{"formula": "non-crystalline SiO2–ZnO (86 mol% SiO2, 14 mol% ZnO)", "xc": "r2SCAN+rVV10", "remark": "a learned potential made the glass; this method failed its lab check; its conductivities tend to be low", "vibrational thermal conductivity at 600 K in the Allen–Feldman model [W/mK]": 1.05}
{"formula": "non-crystalline Hf0.7Sc0.18Al0.12O0.74N0.74", "xc": "r2SCAN+rVV10", "remark": "a learned potential made the glass; this method failed its lab check; its conductivities tend to be low", "vibrational thermal conductivity at 100 K in the Allen–Feldman model [W/mK]": 0.385, "vibrational thermal conductivity at 150 K in the Allen–Feldman model [W/mK]": 0.534, "vibrational thermal conductivity at 200 K in the Allen–Feldman model [W/mK]": 0.651, "vibrational thermal conductivity at 250 K in the Allen–Feldman model [W/mK]": 0.739, "vibrational thermal conductivity at 400 K in the Allen–Feldman model [W/mK]": 0.885, "vibrational thermal conductivity at 500 K in the Allen–Feldman model [W/mK]": 0.931}